First-principles data

r2SCAN+D3(BJ)-ATM+SOC run on Sr3LaPt8 (space group Cm), neutral C interstitial, 36-atom cell, from the pure elements (remark: doubtful: it includes the strain energy of another functional's geometry) finished: formation energy E_f = 1.79 eV
vdW-DF-cx run on PSbZr2(11-20) (space group P63/mmc, #194), film thickness 9.5 Å finished: density of states within about 0.2 eV of the Fermi energy = 0.452 states/eV per atom